| crystal | system | theory | remark | peak cross-section of the O K-edge absorption (1st of 3 peaks) [Mb] | peak cross-section of the O K-edge absorption (2nd of 3 peaks) [Mb] | peak cross-section of the O K-edge absorption (3rd of 3 peaks) [Mb] |
|---|---|---|---|---|---|---|
| amorphous ternary oxide containing indium and zinc in a mole ratio of 1 to 2 | O atom (neighbours Zn at 1.96 Å (which has 4 O), Zn at 2.03 Å (4 O), Zn at 2.05 Å (4 O), Zn at 2.24 Å (5 O)), defect-free, melt-quenched sample 2, broadened by 1 eV, energy scale aligned to the experimental peak of ZnO | LAK with a full core hole on r2SCAN geometries | not checked against measurements; a learned potential made the glass | 1.13 | 0.68 | 0.43 |